DFT results

KLu$_2$NbO$_6$ (space group C2/m) was studied in HSE, where its calculated band gap equals 5.1 eV. Within GGA-PBEsol, Ta2NbTiN4 (space group Pmm2) (on the lattice of Ta2NbVN4) is found to have a calculated band gap of 0.0 eV.